Q: What does r²SCAN give for an O atom (bonded to 1 In, 1 Ga and 1 Zn; 2.50 Å from the defect) at interstitial H (charge +1; as a hydroxyl; nearest metals Zn at 2.4 Å, In at 2.5 Å, Zn at 2.8 Å, Zn at 2.9 Å and Ga at 3.2 Å) in underdense amorphous InGaZnO4 of density 4.75 g/cm³ (remark: not checked against measurements; a learned potential made the glass; includes a lasting rearrangement of the glass; without the cell's charged background, about 0.2 eV higher per unit of positive charge; with the core hole its sign may differ)?
A: The O 1s binding energy shift in the initial-state approximation, relative to the O mean in the pristine film is 0.03 eV and the initial-state O 1s core-level shift (CLS) from the same atom's binding energy in the pristine structure is -0.08 eV.